sodium cobalt oxide NaCo2O4 (C2/m); r²SCAN+U; largest atom-resolved magnetic moment 1.04 Bohr magnetons; magnetisation μ_0M 0.00 T; energy of the lowest non-ferromagnetic order relative to the ferromagnetic state -20 meV per magnetic atom [experiment: Na0.5CoO2 (alloy, Pmmn): ordered moment = 0.34 μB (for Co, Co1 site (larger moment), low temperature, neutron diffraction)]